DFT results

gas-phase dissociative ionization e⁻ + TeCl(OMe) → Te(OMe)⁺ + Cl + 2 e⁻
functional: CCSD(T)//ωB97X-D3(BJ)
remark: not checked against measurements
thermochemical reaction threshold ΔE(0 K): 11.03 eV

gas-phase dissociative ionization e⁻ + InCl2(NEtMe) → InCl2 + NEtMe⁺ (rearranged) + 2 e⁻
functional: ωB97M-V//ωB97X-D3(BJ)
remark: not checked against measurements
thermochemical reaction threshold ΔE(0 K): 7.57 eV

ionizing electron–molecule collision e + Zr(SH) → SH + Zr⁺ + 2e in the gas phase
functional: ωB97M-V//ωB97X-D3(BJ)
remark: not checked against measurements; a ground state's spin is unsure; an atom's spin-orbit lowering may be too small; the neutral has a lower form
thermochemical reaction threshold ΔE(0 K): 9.97 eV

appearance of F⁺ from gaseous CF₃NO under electron impact (co-products: CF₂NO + 2 e⁻), parent molecule: trifluoronitrosomethane
functional: PBE0-D3(BJ)//ωB97X-D3(BJ)
thermochemical reaction threshold ΔE(0 K): 21.39 eV

the gas-phase dissociative ionization e⁻ + NbCl2 → NbCl + Cl⁺ + 2 e⁻
functional: r2SCAN-D4//ωB97X-D3(BJ)
remark: not checked against measurements
thermochemical reaction threshold ΔE(0 K): 18.02 eV

gas-phase dissociative electron attachment e⁻ + ZrCl4(SMe2) → ZrCl3(SMe2)⁻ + Cl
functional: B2GP-PLYP-D3(BJ)//ωB97X-D3(BJ)
remark: not checked against measurements; a ground state's spin is unsure
thermochemical reaction threshold ΔE(0 K): 3.95 eV

TiCl₃⁺ + Br + 2e⁻ channel in electron ionization of gaseous TiCl₃Br
functional: CCSD(T)//ωB97X-D3(BJ)
remark: not checked against measurements; some of this molecule's thresholds have a large triples correction
thermochemical reaction threshold ΔE(0 K): 12.15 eV

gas-phase dissociative ionization e⁻ + Nb(NtBu)F2 → Nb(NtBu)F⁺ + F + 2 e⁻
functional: B2GP-PLYP-D3(BJ)//ωB97X-D3(BJ)
remark: not checked against measurements
thermochemical reaction threshold ΔE(0 K): 13.16 eV

gas-phase dissociative ionization e⁻ + Si(allyl)Cl3 → Si(allyl)Cl2⁺ + Cl + 2 e⁻
functional: r2SCAN-D4//ωB97X-D3(BJ)
remark: not checked against measurements
thermochemical reaction threshold ΔE(0 K): 11.71 eV

gas-phase dissociative electron attachment e⁻ + MoCl(NCMe) → Mo(NCMe) + Cl⁻, NCMe: acetonitrile
functional: ωB97M-V//ωB97X-D3(BJ)
remark: not checked against measurements; a ground state's spin is unsure
thermochemical reaction threshold ΔE(0 K): 1.00 eV

gas-phase ion-pair dissociation e⁻ + GeHBr₃ → GeBr₃⁺ + H⁻ + e⁻
functional: PBE0-D3(BJ)//ωB97X-D3(BJ)
remark: not checked against measurements
thermochemical reaction threshold ΔE(0 K): 10.55 eV

gas-phase dissociative ionization e⁻ + Zr(OEt)3 → Zr(OEt)2⁺ + OEt + 2 e⁻
functional: ωB97M-V//ωB97X-D3(BJ)
remark: not checked against measurements; a structure keeps a stray imaginary mode
thermochemical reaction threshold ΔE(0 K): 10.75 eV

dissociative electron attachment to gas-phase InO(OH) yielding In(OH)⁻ + O
functional: B2GP-PLYP-D3(BJ)//ωB97X-D3(BJ)
remark: not checked against measurements
thermochemical reaction threshold ΔE(0 K): 2.31 eV

gas-phase dissociative ionization e⁻ + InMe(CF3) → InMe + CF3⁺ + 2 e⁻
functional: B2GP-PLYP-D3(BJ)//ωB97X-D3(BJ)
remark: not checked against measurements
thermochemical reaction threshold ΔE(0 K): 10.17 eV

gas-phase electron-impact dissociative ionization W(CO)₄(N₂) + e⁻ → CO⁺ + W(CO)₃(N₂) + 2e⁻
functional: B2GP-PLYP-D3(BJ)//ωB97X-D3(BJ)
remark: not checked against measurements
thermochemical reaction threshold ΔE(0 K): 15.99 eV

gas-phase ion-pair formation e⁻ + Hf(NMe2)2(OEt) → Hf(NMe2)(OEt)⁺ + NMe2⁻ + e⁻
functional: B2GP-PLYP-D3(BJ)//ωB97X-D3(BJ)
remark: not checked against measurements
thermochemical reaction threshold ΔE(0 K): 9.09 eV

CoH⁺ + H + 2e⁻ channel in electron ionization of gaseous CoH₂
functional: B2GP-PLYP-D3(BJ)//ωB97X-D3(BJ)
remark: not checked against measurements
thermochemical reaction threshold ΔE(0 K): 10.35 eV

fragmentation of an isolated Sn(OH)₃ molecule into Sn(OH)₂⁻ and OH upon electron attachment
functional: r2SCAN-D4//ωB97X-D3(BJ)
remark: not checked against measurements
thermochemical reaction threshold ΔE(0 K): 1.27 eV

gas-phase dissociative ionization e⁻ + SnMe2 → SnMe + CH3⁺ + 2 e⁻
functional: CCSD(T)//ωB97X-D3(BJ)
remark: not checked against measurements
thermochemical reaction threshold ΔE(0 K): 12.17 eV

the gas-phase dissociative electron attachment e⁻ + WOF4(AsH3) → WOF4⁻ + AsH3
functional: ωB97M-V//ωB97X-D3(BJ)
remark: not checked against measurements
thermochemical reaction threshold ΔE(0 K): -2.14 eV

the gas-phase ion-pair formation e⁻ + SnMe3I → SnMe3⁺ + I⁻ + e⁻
functional: B2GP-PLYP-D3(BJ)//ωB97X-D3(BJ)
remark: not checked against measurements
thermochemical reaction threshold ΔE(0 K): 6.49 eV

appearance of Cl⁺ from gaseous TaCl₃(OH) under electron impact (co-products: TaCl₂(OH) + 2 e⁻)
functional: CCSD(T)//ωB97X-D3(BJ)
remark: not checked against measurements; a ground state's spin is unsure
thermochemical reaction threshold ΔE(0 K): 17.09 eV

gas-phase dissociative ionization e⁻ + ZnMe(dmp) → Zn(dmp)⁺ + CH3 + 2 e⁻, dmp: 3-dimethylaminopropyl
functional: PBE0-D3(BJ)//ωB97X-D3(BJ)
remark: not checked against measurements
thermochemical reaction threshold ΔE(0 K): 8.73 eV

gas-phase ion-pair formation e⁻ + AlCl(SMe) → Al(SMe)⁺ + Cl⁻ + e⁻
functional: B2GP-PLYP-D3(BJ)//ωB97X-D3(BJ)
remark: not checked against measurements
thermochemical reaction threshold ΔE(0 K): 7.96 eV